Simulation summary

According to r²SCAN+rVV10, harmonic, BaTi(BO3)2 in P-31c has a lowest optical phonon at Γ (negative if imaginary) by r2SCAN of 53 cm⁻¹, a highest phonon at Γ without the LO shift by r2SCAN of 1240 cm⁻¹, a lowest phonon among the waves that double the cell (negative if imaginary) by r2SCAN of -8 cm⁻¹ and a top of the phonon spectrum by r2SCAN of 1419 cm⁻¹. According to r²SCAN+DMFT at 600 K with a fixed double counting, paramagnetic, LiSr3Ni2N3 in Cccm (double counting: fixed, bands: r2scan, kelvin: 600) has a paramagnet's gap by DMFT of 0.0 eV, a paramagnet's largest lasting local moment along one axis by DMFT of 0.62 μB and a largest instantaneous local moment along one axis by DMFT of 1.08 μB. At the r²SCAN+rVV10 level, CoNb4SiTe4 in Ibam shows a largest atomic moment of 1.76 μB, a magnetisation of 0.00 T, a size of the spin polarisation at Fermi level of 0.00 % and a lead of parallel spins over the best other order of -15 meV per magnetic atom. At the DFT-r2SCAN level, NiPd2Zn in P4/mmm shows a formation energy of -0.28 eV/atom. At the DFT-r2SCAN level, Th5Pt4Cd in Pbam shows a magnetic moment of 0.05 μB/atom. At the DFT-r2SCAN level, HfFeP in P-62m shows a largest atomic moment of 1.99 μB, a magnetisation of 0.00 T, a size of the spin polarisation at Fermi level of 0.00 % and a lead of parallel spins over the best other order of -65 meV per magnetic atom. According to DFT-HSE06, K2La4Al3Nb2WO18 in P-3 has a volume of 11.8 Å³/atom. According to DFT-r2SCAN, AuNbN2 in R-3m has a shear modulus of 72 GPa and a Young's modulus of 193 GPa. According to DFT-r2SCAN, the (21-31) face of YFe3Co2 in P6/mmm has a surface energy of 2.10 J/m2. At the PBEsol+DMFT at 600 K with a fixed double counting level, BaNi2Ge in Pmmn shows a magnetic ions' share of the states at the poorer edge of the gap by DMFT, taken as 0 if there is no gap or a wide band sets it of 0.00 %. According to r²SCAN+U, RbFeO2 in P2_1/c has a bulk modulus of 59 GPa. At the r²SCAN+rVV10 level, Zn11Sn3Ge4Sb2Te10 in P3m1 shows a formation energy of -0.34 eV/atom. At the DFT-r2SCAN level, the (0001) face of Sr7Ni2Pd15 in P-3m1 shows a surface energy of 1.02 J/m2. According to DFT-r2SCAN, Be2GeON2 in P-4m2 has a formation energy of -1.46 eV/atom. At the DFT-r2SCAN level, Ni2Al5 in C2/c shows a formation energy of -0.42 eV/atom. At the DFT-r2SCAN level, SnSi5 in P-3m1 shows a formation energy of 0.05 eV/atom.